DFT-r2SCAN predicts that Bi incorporated on the Sn sublattice (Bi_{Sn}) (10-fold site) in monoclinic Ti7Sn4 in C2/m (substituted fraction x = 1/12) has a density of states within about 0.4 eV of the Fermi level of 0.966 states/eV per atom. DFT-HSE06 predicts that rhombohedral Cd3HgS2Se2(11-20) in R3m (d_slab = 10.5 Å) has a mean distance to the nearest neighbour of 2.546 Å, a distance between the film's outermost nuclei of 9.092 Å and a shortest distance between two atoms of 2.457 Å. DFT-r2SCAN predicts that tetragonal Fe5GaAl4 in P4/mmm (remark: doubtful: it relaxed to a cell whose proportions differ from the given one's by over 8%) has a volume of 12.7 Å³ per atom. DFT-r2SCAN gives the neutral O vacancy (V_{O}) (site 1 of 4) in monoclinic LuScTa2O8 in C2 (24 atoms/cell) a largest shift of a host atom of 0.143 Å. DFT-PBEsol predicts that neutral Sc on the Rh site (Sc_{Rh}) in cubic ScRhCoIn in F-43m (32 atoms/cell) has a density of states within about 0.4 eV of the Fermi level of 0.492 states/eV per atom, a spin polarisation near the Fermi level of 1.37 %, a net spin moment of the cell of 0.237 μB and a largest spin moment on one atom of 0.257 μB. MS0 predicts that tetragonal ScHfTaO6(100) in P42nm (d_slab = 9.6 Å) (remark: doubtful: it includes the strain energy of another functional's geometry) has a surface energy of 1.25 J/m². r2SCAN+D3(BJ) predicts that Cu7Al6 in R-3m has a volume of 12.9 Å³ per atom. DFT-PBEsol predicts that a (110) slab of MgSc3In2 (~8 Å thick, outermost In replaced by Al) has a work function of 3.85 eV. DFT-HSE06 gives tetragonal LaPt2Zn2(100) in I4/mmm (d_slab = 4.0 Å) (remark: doubtful: it includes the strain energy of another functional's geometry) a surface energy of 1.16 J/m². DFT-r2SCAN predicts that orthorhombic Nb6Ag3Hg in Amm2 has a mean distance from Hg to its 14 nearest neighbours of 3.070 Å. rev-vdW-DF2 gives Ti substituting for Mo in MoFeGa in P-62m (1 in 9) (remark: doubtful: the average over energy may be far from the value at the Fermi level itself, and can even change the other way) a density of states within about 0.4 eV of the Fermi level of 0.547 states/eV per atom. PET-OMAD-S (machine-learned potential) gives Ge13Si in R3 a shear modulus (Hill average) of 40.51 GPa, a Young's modulus (Hill average) of 100.9 GPa, an elastic constant C11 of 125.9 GPa, an elastic constant C12 of 39.63 GPa, an elastic constant C13 of 32.34 GPa and an elastic constant C33 of 133.3 GPa.